compound, symmetry, method, result
NaCo2(SO3)2(OH)·H2O, P-1, r2SCAN+U+rVV10, density of states effective mass of holes 3.8 m₀; effective density of states in the valence band at 300 K 1.9e+20 cm^-3; spacing between the uppermost valence band and the next one of like spin 0.04 eV; energy offset to the valence-band maximum of the other spin channel 0.07 eV
HgNbBr6, C2/m, r2SCAN+rVV10, density of states effective mass of holes 7.2 m₀; effective density of states in the valence band at 300 K 4.8e+20 cm^-3; spacing between the uppermost valence band and the next one of like spin 0.68 eV
LiYI4, No. 10, r2SCAN+rVV10, density of states effective mass of holes 2.6 m₀; effective density of states in the valence band at 300 K 1.1e+20 cm^-3; energy offset between the first and second valence bands 0.01 eV
Mg3(PO4)2·8H2O, C2/m, r2SCAN+rVV10, density of states effective mass of holes 12 m₀; effective density of states in the valence band at 300 K 9.9e+20 cm^-3; energy offset between the first and second valence bands 0.00 eV
MnSn2(BO3)2, C2/m, r2SCAN+U+rVV10, density of states effective mass of holes 5.8 m₀; effective density of states in the valence band at 300 K 3.5e+20 cm^-3; spacing between the uppermost valence band and the next one of like spin 0.03 eV
ZnWO4, C2/c, r2SCAN+rVV10, density of states effective mass of holes 2.7 m₀; effective density of states in the valence band at 300 K 1.1e+20 cm^-3; energy offset between the first and second valence bands 0.29 eV
YB12H12, No. 15, r²SCAN, density of states effective mass of holes 9.0 m₀; effective density of states in the valence band at 300 K 6.8e+20 cm^-3
Tl2BiGaO4, Pmn21, r2SCAN+rVV10, density of states effective mass of holes 1.5 m₀; effective density of states in the valence band at 300 K 4.5e+19 cm^-3; energy offset between the first and second valence bands 0.60 eV
Bi5Nb3O15, No. 30, r2SCAN+rVV10, density of states effective mass of holes 6.3 m₀; effective density of states in the valence band at 300 K 4e+20 cm^-3; energy offset between the first and second valence bands 0.00 eV
USb2O6, No. 12, r2SCAN+rVV10, density of states effective mass of holes 1.1 m₀; effective density of states in the valence band at 300 K 2.8e+19 cm^-3; energy offset between the first and second valence bands 1.18 eV
CdBr, C2/m, r2SCAN+rVV10, density of states effective mass of holes 7.9 m₀; effective density of states in the valence band at 300 K 5.6e+20 cm^-3; energy offset between the first and second valence bands 1.32 eV
LaGd3O4Br4, No. 38, r2SCAN+rVV10, density of states effective mass of holes 3.2 m₀; effective density of states in the valence band at 300 K 1.5e+20 cm^-3; spacing between the uppermost valence band and the next one of like spin 0.01 eV
In3SbSe6, No. 11, r2SCAN+rVV10, density of states effective mass of holes 2.2 m₀; effective density of states in the valence band at 300 K 8.4e+19 cm^-3; energy offset between the first and second valence bands 0.08 eV
InSnBr2F, No. 11, r2SCAN+rVV10, density of states effective mass of holes 1.3 m₀; effective density of states in the valence band at 300 K 3.7e+19 cm^-3; energy offset between the first and second valence bands 0.10 eV
CuClF4, No. 13, r2SCAN+rVV10, density of states effective mass of holes 27 m₀; effective density of states in the valence band at 300 K 3.5e+21 cm^-3; spacing between the uppermost valence band and the next one of like spin 0.00 eV
C24H30CdN4O10S2, No. 5, r2SCAN+rVV10, density of states effective mass of holes 12 m₀; effective density of states in the valence band at 300 K 1.1e+21 cm^-3; energy offset between the first and second valence bands 0.03 eV
InGa2Te3, No. 12, r2SCAN+rVV10, density of states effective mass of holes 1.5 m₀; effective density of states in the valence band at 300 K 4.4e+19 cm^-3; energy offset between the first and second valence bands 0.10 eV
Pb8O5(PO4)2, No. 12, r2SCAN+rVV10, density of states effective mass of holes 6.4 m₀; effective density of states in the valence band at 300 K 4.1e+20 cm^-3; energy offset between the first and second valence bands 0.00 eV
C4H16Cd2O15S, C2/c, r2SCAN+rVV10, density of states effective mass of holes 13 m₀; effective density of states in the valence band at 300 K 1.2e+21 cm^-3; energy offset between the first and second valence bands 0.00 eV
GaGeI, Cmcm, r2SCAN+rVV10, density of states effective mass of holes 0.48 m₀; effective density of states in the valence band at 300 K 8.3e+18 cm^-3; energy offset between the first and second valence bands 1.27 eV
C22H20Ag2F6N4O6S2, P-1, r2SCAN+rVV10, density of states effective mass of holes 14 m₀; effective density of states in the valence band at 300 K 1.3e+21 cm^-3; energy offset between the first and second valence bands 0.10 eV
Tm(OH)2Cl, Pnma, r2SCAN+rVV10, density of states effective mass of holes 2.1 m₀; effective density of states in the valence band at 300 K 7.7e+19 cm^-3; energy offset between the first and second valence bands 0.00 eV
BiBr2F, No. 71, r2SCAN+rVV10, density of states effective mass of holes 6.5 m₀; effective density of states in the valence band at 300 K 4.2e+20 cm^-3; energy offset between the first and second valence bands 0.53 eV
GaCrF3, No. 2, r2SCAN+U+rVV10, density of states effective mass of holes 1.3 m₀; effective density of states in the valence band at 300 K 3.7e+19 cm^-3; spacing between the uppermost valence band and the next one of like spin 0.97 eV
IrI2Br, No. 12, r2SCAN+rVV10, density of states effective mass of holes 3.3 m₀; effective density of states in the valence band at 300 K 1.5e+20 cm^-3; energy offset between the first and second valence bands 0.31 eV
GeAsP, No. 4, r2SCAN+rVV10, density of states effective mass of holes 0.94 m₀; effective density of states in the valence band at 300 K 2.3e+19 cm^-3; energy offset between the first and second valence bands 0.50 eV
HoPSeS3, P-1, r2SCAN+rVV10, density of states effective mass of holes 4.2 m₀; effective density of states in the valence band at 300 K 2.2e+20 cm^-3; energy offset between the first and second valence bands 0.30 eV
lead(II) oxide (PbO), No. 31, r2SCAN+rVV10, density of states effective mass of holes 1.9 m₀; effective density of states in the valence band at 300 K 6.3e+19 cm^-3; energy offset between the first and second valence bands 1.18 eV
ErBiCl6, No. 5, r2SCAN+rVV10, density of states effective mass of holes 6.7 m₀; effective density of states in the valence band at 300 K 4.3e+20 cm^-3; energy offset between the first and second valence bands 0.41 eV
C7H6N4NiS2, P21/c, r2SCAN+rVV10, density of states effective mass of holes 5.4 m₀; effective density of states in the valence band at 300 K 3.1e+20 cm^-3; spacing between the uppermost valence band and the next one of like spin 0.04 eV
InRhCl6, C2, r2SCAN+rVV10, density of states effective mass of holes 5.9 m₀; effective density of states in the valence band at 300 K 3.6e+20 cm^-3; energy offset between the first and second valence bands 0.11 eV
LiMnInCl4, No. 11, r2SCAN+U+rVV10, density of states effective mass of holes 4.8 m₀; effective density of states in the valence band at 300 K 2.6e+20 cm^-3; spacing between the uppermost valence band and the next one of like spin 0.00 eV